Simulation summary

zinc-blende BN, C(B)-C(B) associate, charge +1, spin 1/2, about Cs symmetry, nucleus: N with 1 C at 1.45 Å and 3 B at 1.57 to 1.60 Å, 1.45 Å from the atom with the most spin / DFT-HSE06 / ¹⁴N isotropic hyperfine coupling constant: -5.91 MHz / axial part b of the ¹⁴N hyperfine interaction (A∥ = a_iso + 2b): 1.30 MHz / e²Qq/h (¹⁴N): 2.41 MHz / nuclear quadrupole coupling asymmetry η: 0.10 / atomic spin population (Voronoi partitioning): 0.009 electrons / s-orbital spin population in the atom's PAW sphere: -0.002 electrons
monoclinic HfO2 (space group P21/c), Ti on Hf's site next to Zr on Hf's site, charge -1, spin 1/2, about C1 symmetry, nucleus: Zr with 7 O at 2.03 to 2.29 Å, part of the defect, 3.85 Å from the atom with the most spin / r2SCAN on HSE06 geometries (remark: hardly checked against measurements for such a metal; the isotropic part is numerically unsure by about 3 MHz; the isotropic part lacks core polarization; in a test radical the isotropic part was over 25% off the all-electron value) / ⁹¹Zr isotropic hyperfine coupling constant: 0.76 MHz
reaction Ni(tmeda)* → Ni(CH3N(CH3)CH2CHN(CH3)CH3)* + H* on Al-terminated NiAl(100), tmeda: tetramethylethylenediamine / r2SCAN+rVV10//rev-vdW-DF2 (remark: the same calculation in rev-vdW-DF2 missed its lab check; the barrier may be too low, as DFT didn't follow the whole path) / E_TS − E_IS, with the adsorbed reactant as initial state: 1.08 eV
Si–Si bond rupture in aqueous medium with OH⁻ as the etching species (silicon represented by the cluster Si(SiH3)(OH)2–SiH3), 6 further explicit waters, etchant at 1 mol/L, associative path / ωB97M-V/C-PCM//B3LYP-D4 (remark: this method missed its lab check) / largest free energy barrier at 25 °C measured from the reactants or any preceding minimum: 52.9 kJ mol⁻¹ / common logarithm of the transition-state theory (TST) rate per bond per second in 1 molar etchant at 25 °C: 3.5
wet-etch step in which H3PO4 and H3O⁺ in water jointly break the Si-O bond of the SiO2 cluster model Si(OH)3-OSiH3, 3 further explicit waters, etchant at 1 mol/L, its parts already together, associative path / PBE0-D3(BJ)/SMD//B3LYP-D4 (remark: this method missed its lab check; a lower path may exist) / largest free energy barrier at 25 °C measured from the reactants or any preceding minimum: 75.3 kJ mol⁻¹ / log10(k_Eyring/s⁻¹) per bond at 25 °C with 1 mol/L pre-associated etchant: -0.4
O interstitial near the interfaces of Hf0.5Zr0.5O2 on SiO2 on Si(001), 0.1 Å into the Si from interface 4, the lower (001) face of Si against SiO2, bonded to 2 Si at charge 0, bonded to 2 Si at charge -2 / DFT-r2SCAN (remark: one site in one model; shallow levels aren't counted; the defect moves or rebonds away from this site) / stable charge state throughout the Si band gap: 0.00 e
In-Zn-O in the amorphous phase (In:Zn at. ratio 1:1), O atom (bonded to 2 In and 1 Zn at 1.85 to 2.08 Å), defect-free, quenched sample 5 / LAK on r2SCAN geometries (remark: such values missed their lab check; a learned potential made the glass) / ¹⁷O QCC (C_Q): 3.02 MHz
low-cristobalite SiO2(101) with 4.9 single silanol groups per square nanometre, reaction O-InEt2* + O3 → O-InEt(OOOEt)* (oxidant's insertion; following O-H* + InEt3 → O-InEt2* + C2H6; the grafted In is bonded to one O and one OH of the surface), 1.63 nm² cell / rev-vdW-DF2//r2SCAN+rVV10 (remark: not checked against measurements) / reaction energy with the separated reactants as the zero of energy, to the product: -2.82 eV / reaction energy ΔE, separated reactants → product, at the most favorable site found: -3.01 eV